Q: What does HSE06 give for silicon-site rhodium (RhSi) in zincblende SiGe (alloy with ordered site occupancies, energetically preferred defect structure taken separately for each charge) (remark: the same atoms are lower as another defect; not checked against measurements)?
A: The ΔE^f (q = 0, hydrostatic, ΔV/V0 = -1.5%) is -12 meV, the ΔE^f (q = 0, hydrostatic, ΔV/V0 = +1.5%) is 11 meV, the strain-induced change in formation energy of the defect in charge state 0, most favourable orientation, (001) biaxial strain of -2% is -165 meV, the strain-induced change in formation energy of the defect in charge state 0, most favourable orientation, (001) biaxial strain of +2% is -68 meV, the formation energy at -1% strain under [110] uniaxial stress relative to the unstrained crystal, charge state 0, energetically most favourable orientation is -35 meV and the formation energy at +1% strain under [110] uniaxial stress relative to the unstrained crystal, charge state 0, energetically most favourable orientation is -61 meV.

Task: estimate the r2SCAN on r2SCAN+rVV10 geometries result for the reaction Mg-O + HF → Mg-F + H-O of one molecule with one Mg-O bond in MgSiO₃ (amorphous) (typical-bond average, N = 3) (remark: the same calculation in r2SCAN+rVV10 missed its lab check on reaction energies; a learned potential made the glass; the search is unsure in glasses with a metal; many such bonds gave no path; at some sites the attacked bond doesn't fully break).
Answer: reaction energy relative to the gas-phase molecule and the pristine glass (negative = exothermic) -0.20 eV

Task: estimate the LAK on r2SCAN geometries result for an O atom (bonded to 1 In, 1 Ga and 2 Zn; 3.08 Å from the defect) at an O vacancy holding two H (charge +2; as one H on metal and a hydroxyl; the missing O was bonded to 2 In, 1 Ga and 1 Zn; nearest metals Ga at 1.7 Å, Zn at 2.0 Å, In at 2.6 Å, In at 2.9 Å and Ga at 3.1 Å) in low-density a-InGaZnO₄ (ρ = 5.53 g/cm³) (remark: such values missed their lab check; a learned potential made the glass; the sign means little, as η is near 1).
Answer: ¹⁷O C_Q -1.39 MHz

Task: estimate the PBE0-D3(BJ) result for gaseous Zr(SiCl3)Cl3.
Answer: permanent electric dipole moment 2.17 D, HOMO eigenvalue -7.99 eV, calculated HOMO/LUMO gap, ΔEH-L 4.69 eV, ZPE 25.0 kJ/mol, standard molar entropy S°_m(298 K) 486 J/(mol K) and harmonic ν̃ of the most intense IR band 563 cm⁻¹

Q: What does r2SCAN+rVV10 give for Hf(NO3)4 adsorbed on bare Cu(111) surface (0.88 nm² of surface per supercell) (remark: the adsorbed molecule has a nearly broken bond)?
A: The molecular ΔE_ads (negative for binding) is -1.46 eV.

Q: What does r2SCAN with half a core hole give for an O atom (neighbours Ga at 1.86 Å (which has 4 O), Zn at 1.96 Å (4 O), In at 2.22 Å (6 O), In at 2.41 Å (6 O)) in amorphous phase of In-Ga-Zn-O with 5:1:3 cation stoichiometry (quenched sample no. 4, free of defects, convolved with a 1 eV broadening function, energies calibrated on the observed peak of ZnO) (remark: not checked against measurements; a learned potential made the glass)?
A: The O K-edge absorption cross section at the 1st of 3 peaks is 0.99 Mb, the X-ray absorption cross-section σ at the 2nd of 3 O K-edge peaks is 1.33 Mb and the O K-edge XAS peak height (absolute cross section, 3rd of 3 peaks) is 0.41 Mb.

Q: What does HSE06 on r2SCAN geometries give for an O atom (bonded to 3 Ga; to 3 Ga and 1 Zn without the defect; 2.95 Å from the defect) at an O vacancy holding two H (charge 0; as two H on metals; the missing O was bonded to 1 In and 2 Ga; nearest metals Ga at 2.1 Å, Ga at 2.4 Å, In at 2.5 Å, Ga at 2.9 Å and Ga at 3.3 Å) in amorphous In-Ga-Zn oxide (In:Ga:Zn = 1:4:1) (remark: such values missed their lab check; a learned potential made the glass)?
A: The ¹⁷O C_Q is 4.30 MHz.

Task: estimate the r2SCAN on r2SCAN+rVV10 geometries result for an O atom (bonded to C; O-C 1.16 Å; one of 2 alike) of intact adsorbed Ni(CO)4 on clean NiAl(110) surface (adsorbed at an areal density of 1.08/nm²) (remark: partly dissociated, with a bond stretched by over 18%; at best metastable, as a reacted form is lower).
Answer: O Bader charge (ground state) -1.15 e, O Bader charge (core-hole state, incl. hole charge) -0.75 e and gain in QTAIM electron population of the adsorbate due to the core hole (exaggerates the charge transfer) 0.98

Task: estimate the r²SCAN result for 2D GeS (monolayer, SnS prototype) (at -2% strain along the zigzag axis with the other axis held, uniform polarization reversal at fixed lattice) (remark: not checked against measurements).
Answer: energy barrier for polarization reversal 706.36 meV per 4-atom cell

Q: What does RPBE give for PdAl₂ [Fm3̄m, #225] (remark: not checked against measurements)?
A: The squared Drude plasma energy is 67.4 eV².

Q: What does r²SCAN give for an In atom (bonded to 6 O; 3.40 Å from the defect) at an O vacancy (charge +2; the missing O was bonded to 1 In and 2 Ga; nearest metals In at 2.2 Å, Ga at 2.2 Å, Ga at 2.3 Å, In at 3.4 Å and Zn at 3.4 Å) in amorphous phase of In-Ga-Zn-O with 2:3:1 cation stoichiometry (remark: not checked against measurements; a learned potential made the glass; without the cell's charged background, about 0.2 eV higher per unit of positive charge; with the core hole its sign may differ)?
A: The initial-state In 1s core-level shift (CLS) from the mean In binding energy in the defect-free film is 0.04 eV and the initial-state contribution to the In 1s binding energy shift, referenced to the same atom with no defect present is -0.12 eV.

Q: What does r²SCAN give for Pca2₁ HfO₂ with La on 6.25% and Nb on 6.25% of the cation sites ((001) thin film under +2% biaxial strain, one quasirandom Hf₂₈La₂Nb₂O₆₄ supercell) (remark: not checked against measurements)?
A: The mean static relative permittivity at constant strain is 28.4, the static dielectric constant normal to the film at fixed strain is 29.5, the average ion-clamped dielectric constant ε∞ is 4.77, the εaa(0) at fixed strain, a being the long axis is 21.5, the ε22(0), electronic plus ionic, at fixed strain is 34.3 and the static dielectric constant along the polar c axis at fixed strain is 29.5.

Q: What does ωB97M-V//ωB97X-D3(BJ) give for the gas-phase dissociative electron attachment e⁻ + Al(CH2SiMe3)Cl2 → AlCl2⁻ + CH2SiMe3 (remark: not checked against measurements)?
A: The thermochemical threshold at 0 K is 1.33 eV.

Q: What does transition-state theory on optB88-vdW//r2SCAN+rVV10 give for the reaction Ru(tmm)(CO)3 → Ru(tmm)(CO)2* + CO (Ru(tmm)(CO)3 = tricarbonyl(trimethylenemethane)ruthenium) at a full inhibitor layer of (dimethylamino)trimethylsilane (bound by SiMe3(NMe2) + H* → SiC3H9* + C2H7N; 2.8 per nm²) on non-crystalline SiO₂ with 4.1 surface OH groups per square nanometer (cell footprint 1.45 nm², gas pressure set to 10 Pa) (remark: not checked against measurements; from a constrained structure, not a true saddle; one patch of a glass that a learned potential made; the final products' energy is unknown; the slab has a lower form; with estimated vibrations)?
A: The log10 of the net turnover frequency in s⁻¹ at 150 °C, neglecting competing reactions is -33.5, the log10 of the net turnover frequency in s⁻¹ at 250 °C, neglecting competing reactions is -27.4 and the log10 of the net turnover frequency in s⁻¹ at 350 °C, neglecting competing reactions is -23.3.

Task: estimate the r2SCAN+rVV10 result for a free-standing (101) slab of polar orthorhombic (Pca21) ZrO₂ with 8 cation layers (bulk P along [001], NH₃ surface density of 3 per 37 Å² on each of the two faces) (remark: not checked against measurements).
Answer: energy of the parent bulk crystal relative to the bulk monoclinic (P21/c) phase 34.8 meV per cation

Q: What does r2SCAN+rVV10 give for HexSH adsorbed on bare RuO2(110) (molecular adsorption, coverage 0.85 nm⁻²) (remark: the slab's magnetism is unchecked; the slab's magnetism is probably much exaggerated; at best metastable, as a reacted form is lower in r2SCAN+rVV10)?
A: The E_def(surface) is 0.17 eV, the adsorbate distortion energy is 0.30 eV, the interaction energy of the deformed adsorbate and surface is -3.03 eV and the E_ads,nl (nonlocal dispersion part of the adsorption energy) is -0.80 eV.

Task: estimate the PBE0-D3(BJ)//ωB97X-D3(BJ) result for the gas-phase dissociative electron attachment e⁻ + ZnH(NHtBu) → Zn(NHtBu)⁻ + H (remark: not checked against measurements).
Answer: thermochemical threshold at 0 K 2.14 eV

Q: What does r2SCAN molecular dynamics give for the recoil ejection of Si(NH2) from the surface of Si(100)-(2×1), with one NH2 and one H on each dimer, and every NH2 on the same side of the row (kick along the outward normal to the group Si(NH2) as a whole, which has 3 Si-Si bonds to the surface and whose Si lies 2.25 Å below the highest atom, 1.18 nm² cell at 0 K, one trajectory after a recoil of 8.5 eV)?
A: The backward pull on the Si(NH₂) unit 107.12 fs into the trajectory is 0.68 eV/Å and the backward pull on the Si(NH₂) unit 137.97 fs into the trajectory is 0.32 eV/Å.

Task: estimate the ωB97M-V/SMD//B3LYP-D4 result for the third intermediate in the aqueous cleavage of the Si-Ge bond of SiHF2-GeH3 (a cluster model of SiGe) by F⁻ (3 further explicit waters, etchant at 1 mol/L, associative path; at this point: with the bond broken and a new group on the center).
Answer: charge of the central Si in Knizia's intrinsic atomic orbital scheme 1.80 e, IAO charge on the leaving Ge -0.37 e and Si-O Wiberg bond order (new bond) 0.57

Task: estimate the PBEsol on rescaled r2SCAN geometries result for one H atom captured by the Ni monovacancy in trinickel aluminide (Ni₃Al) [Pm3̄m, #221] (remark: not checked against measurements; run without spin, though r2SCAN would give the crystal moments).
Answer: log10 of the vacancy-to-host-atom ratio at which half of the hydrogen is trapped at 100 °C -4.2, log10 of the vacancy-to-host-atom ratio at which half of the hydrogen is trapped at 400 °C -2.7 and log10 of the vacancy-to-host-atom ratio at which half of the hydrogen is trapped at 800 °C -2.1

Q: What does LAK + Boltzmann transport with a constant mean free path give for KCu₄Sb₂ [R3̄m, #166] (r2SCAN-relaxed structure) (remark: not checked against measurements)?
A: The transverse ordinary magnetoresistance Δρ/ρ0 (three-axis mean, B × mean free path = 100 T·nm) is 1.3 %, the transverse ordinary magnetoresistance Δρ/ρ0 (three-axis mean, B × mean free path = 1000 T·nm) is 46 %, the longitudinal orbital MR (three-axis average, field × mean free path = 100 T nm) is 1.1 % and the longitudinal orbital MR (three-axis average, field × mean free path = 1000 T nm) is 13 %.

Q: What does ωB97M-V//PBE0-D3(BJ) give for the gas-phase reaction ScCl2(NMe2) → ScCl2 + NMe2 (remark: not checked against measurements)?
A: The bond-breaking enthalpy at 298 K is 365.7 kJ/mol, the reaction Gibbs free energy at 298 K and 1 bar is 312 kJ/mol, the reaction Gibbs free energy at 500 K and 1 bar is 274 kJ/mol and the reaction Gibbs free energy at 700 K and 1 bar is 237 kJ/mol.

Task: estimate the HSE06 on r2SCAN geometries result for an ordered substitutional alloy with In occupying 1/2 of the Ga sites in gallium mononitride (GaN) [P6₃mc, #186] (B4 parent lattice, cell formula GaInN₂, cell symmetry P3m1, total charge 0, complete (0001) planes of In, [0001] tensile test under uniaxial stress conditions) (remark: not checked against measurements; earlier instabilities weren't tested).
Answer: tensile σ_ideal (estimated at r2SCAN ε_peak) 30.7 GPa

Q: What does r²SCAN give for SrAg₄Sb₂ [R3̄m, #166] (r2SCAN-relaxed structure)?
A: The (ρ₀λ)_a, constant mean free path is 61.4 ×10⁻¹⁶ Ω m², the (ρ₀λ)_c, constant mean free path is 75.5 ×10⁻¹⁶ Ω m² and the ratio λ/⟨σ⟩ of mean free path to direction-averaged conductivity (constant λ) is 65.5 ×10⁻¹⁶ Ω m².